formula, space group, system, functional, result
RbUIrO6, Imma, 193Ir Mössbauer spectrum, r²SCAN, quadrupole splitting ΔE_Q of Ir 3.23 mm/s; V_zz at the Ir nucleus 20.9 ×10²¹ V/m²; electric field gradient asymmetry η at the iridium nucleus 0.05
SnAuP2, "C2/m, No. 12", 197Au Mössbauer spectroscopy, r²SCAN, quadrupole splitting ΔE_Q of Au -3.28 mm/s; V_zz at the Au nucleus -30.0 ×10²¹ V/m²; electric field gradient asymmetry η at the gold nucleus 0.43
Sn4Au2Pt, "C2/m, No. 12", 197Au Mössbauer spectroscopy, r²SCAN, quadrupole splitting ΔE_Q of Au -1.22 mm/s; V_zz at the Au nucleus -11.3 ×10²¹ V/m²; electric field gradient asymmetry η at the gold nucleus 0.31
IrSeCl, P3m1, 193Ir Mössbauer spectrum, r²SCAN+rVV10, quadrupole splitting ΔE_Q of Ir -0.10 mm/s; V_zz at the Ir nucleus -0.65 ×10²¹ V/m²; electric field gradient asymmetry η at the iridium nucleus 0.00
IrMg2B6, "Pbam, No. 55", 193Ir Mössbauer spectroscopy, r²SCAN, quadrupole splitting ΔE_Q of Ir 0.74 mm/s; V_zz at the Ir nucleus 4.58 ×10²¹ V/m²; electric field gradient asymmetry η at the iridium nucleus 0.51
ZnAuPdNb, "P4mm, No. 99", 197Au Mössbauer spectroscopy, r²SCAN, quadrupole splitting ΔE_Q of Au -0.14 mm/s; V_zz at the Au nucleus -1.34 ×10²¹ V/m²; electric field gradient asymmetry η at the gold nucleus 0.00
Ir3MnZr2, "R-3m, No. 166", 193Ir Mössbauer spectroscopy, r²SCAN, quadrupole splitting ΔE_Q of Ir -3.28 mm/s; V_zz at the Ir nucleus -20.6 ×10²¹ V/m²
Au3Ag3Mg10, "P-62m, No. 189", 197Au Mössbauer spectroscopy, r²SCAN, quadrupole splitting ΔE_Q of Au -0.64 mm/s; V_zz at the Au nucleus -6.01 ×10²¹ V/m²; electric field gradient asymmetry η at the gold nucleus 0.22